{"formula": "HfWO4", "sg": "Pmmm", "xc": "WC", "cell volume per atom [A^3/atom]": 11.8}